Computed values

Within PBEsol, cesium yttrium tin chloride (CsYSnCl6) (P312, trigonal) (ε_biax = -1.5% in the (0001) plane) is found to have an energy relative to the unstrained cell of 1.384 meV/atom and a mean in-plane stress, positive in tension of -0.397 GPa.

cesium yttrium thallium iodide (CsYTl2I6) (R3, rhombohedral) was studied in DD-PBE0, where its calculated band gap equals 4.64 eV.